DFT results

r2SCAN+rVV10 predicts that a Cl atom (bonded to Al, and to Co of the surface; one of 3 alike) of intact adsorbed AlCl3 on Co(0001) (clean surface) (coverage 1.19 per nm²) (remark: at best metastable, as a reacted form is lower) has a chlorine–aluminum bond length of 2.19 Å, a Cl–Co bond length to the surface of 2.58 Å and a vertical position with respect to the top non-H surface atom prior to adsorption of 2.7 Å.